{"compound": "Hf₄ZrN₅", "space_group": "#87", "method": "DFT-r2SCAN", "volume [Å³ per atom]": 11.7}
{"compound": "HfTi₅C₄", "space_group": "#12", "method": "r²SCAN, from the optical spectrum", "plasma energy of the free electrons [eV]": 2.22}
{"compound": "Ac₄P₃S", "space_group": "#65", "method": "DFT-r2SCAN", "volume [Å³ per atom]": 30.6}
{"compound": "Al4Sb3As", "space_group": "I-42m", "system": "temperature: 300", "method": "DFT-HSE06", "lattice thermal conductivity in its best direction at 300 K by the Boltzmann equation in HSE06 [W/(m K)]": 42.20, "mean lattice thermal conductivity with one isotope of each element at 300 K by the Boltzmann equation in HSE06 [W/(m K)]": 41.76, "share of the heat-carrying phonons' scattering that is by four-phonon collisions at 300 K by the Boltzmann equation in HSE06 [%]": 16.0, "free path beyond which half of the heat is carried at 300 K by the Boltzmann equation in HSE06 [nm]": 380.4, "lattice thermal conductivity along a at 300 K by the Boltzmann equation in HSE06 [W/(m K)]": 42.20, "lattice thermal conductivity along b at 300 K by the Boltzmann equation in HSE06 [W/(m K)]": 42.20}